Simulation summary

Formula  Symmetry  System  Functional  Remark  Result  experiment
Mo2S2SeTe  -  sheet, +0.8% biaxial strain in its plane  GW (G0W0 from r2SCAN)  -  fraction of incident light absorbed by the unsupported film at 589 nm 1.607 %; fraction of incident light absorbed by the unsupported film at 193 nm 15.11 %  -
rhombohedral YCaSe2  R-3m  +4.5% biaxial strain parallel to (0001)  vdW-DF2  -  reflectance R at λ = 589 nm 9.806 %; real refractive index (589 nm) 1.713; extinction coefficient at 589 nm 0.487; real refractive index (193 nm) 1.700; extinction coefficient at 193 nm 2.113  -
TiWCo5Pt  Pmm2  -  HSE06 hybrid DFT  -  density of states within about 0.2 eV of the Fermi energy 0.468 states/eV per atom; VRH shear modulus G 159.8 GPa; VRH Young's modulus 402.3 GPa; isotropic Poisson ratio (VRH) 0.259; longitudinal sound velocity vl (polycrystalline) 6.197 km/s; isotropic aggregate VS 3.535 km/s  -
MnFe2Co3  C2/m  -  HISS  -  calculated bandgap energy 0.00 eV  -
trigonal In2Ag2Cu  P-3m1  -  GGA-PBEsol  -  calculated bandgap energy 0.00 eV  -
orthorhombic TaMo2TiSi4  Pmm2  -2.4% biaxial strain parallel to (100)  SevenNet-0 (machine-learned potential)  -  E_strain 9.658 meV per atom; mean in-plane stress (negative in compression) -3.779 GPa  -
monoclinic ordered In4BiAs0.5P1.5  Pm  -  DFT-LDA  -  atomic volume 23.9 Å3/atom  -
rhombohedral IrRbF6  R-3m  -  DFT-LDA  doubtful: it includes the strain energy of another functional's geometry  formation energy -2.07 eV atom⁻¹  -
Ti2FeIr2PdTl2  P-4m2  on the lattice of Ti2FeIr2PdAl2  WC  -  density of states within about 0.2 eV of the Fermi energy 0.536 states/eV per atom; spin polarization around the Fermi energy 26.01 %; maximum local spin moment 0.842 μ_B  -
α-quartz GeO2  P3121  -1% uniaxial strain along [0001]  HSE06 hybrid DFT  -  calculated minimum vertical band gap 5.642 eV  unstrained GeO2 (hexagonal, quartz type, P3121): band gap = 6.6 eV
hexagonal PbCsSiO3F  P-6m2  -  r2SCAN meta-GGA  -  atomic volume 20.2 Å3/atom  -
V3Rh  Pm-3n  -  SCAN  doubtful  density of states within about 0.2 eV of the Fermi energy 0.643 states/eV per atom  -
rhombohedral MnB2GeO6  R-3  FM  r2SCAN meta-GGA  -  formation energy -2.25 eV atom⁻¹  -
monoclinic SOCl2  P21/m  -  r2SCAN+D3(BJ)  -  mass per unit volume 2.066 g/cm^3; mean nearest-neighbour (NN) spacing 1.768 Å; a 4.317 Å; b 10.20 Å; c 4.354 Å; lattice angle β of the conventional cell 94.46 degrees  -
triclinic SnZnGePAs  P1  -  PET-MAD-S 1.6 (machine-learned potential)  -  VRH shear modulus G 36.63 GPa; VRH Young's modulus 91.58 GPa; isotropic Poisson ratio (VRH) 0.250; longitudinal sound velocity vl (polycrystalline) 4.474 km/s; isotropic aggregate VS 2.583 km/s; Debye characteristic temperature from elastic data 305.0 K  -
Sr3PtAl2InSb2  Amm2  -  PET-OMAD-S (machine-learned potential)  -  bulk elastic modulus 49 GPa  -